[PBEsol on HSE06 geometries] m-hafnium oxide, (Nb_{Hf} + F_{O}) complex, charge -1, spin 1/2, on the O site with 3 Hf at a mean 2.08 Å, about C1 symmetry, nucleus: Nb with 6 O at 2.10 to 2.28 Å and 1 F at 2.24 Å, part of the defect and with the most spin (remark: transition-metal guests' couplings missed their lab check; this charge is never the stable one; the orbital term is left out, and may be large): dipolar ⁹³Nb hyperfine coupling T (A∥ = A_iso + 2T) = -79.1 MHz
[r2SCAN+rVV10] (101) surface of α-cristobalite SiO2 with 4.9 Q³ silanols/nm², band of the umbrella of CH3 bonded to Si (2 modes per cell) at the reacting site after the step O-H* + SiMe3(NEt2) → O-SiMe2(NEt2)* + CH4, supercell cross-section 1.6 nm² (remark: not checked against measurements; the product may have lower forms): absolute IR intensity A per cell (E-field perpendicular to the surface) = 16 km/mol